carbon in No. 227, Co_C center, charge 0, spin 1/2, about C2v symmetry, nucleus: C with 4 C at 1.52 to 1.55 Å, 3.91 Å from the atom with the most spin, mean of 2 alike
functional: PBEsol on HSE06 geometries
isotropic ¹³C hyperfine coupling a: 24.8 MHz
axial ¹³C hyperfine coupling b (A∥ = a + 2b): 2.99 MHz
net spin on the atom (in its Voronoi cell): 0.024 electrons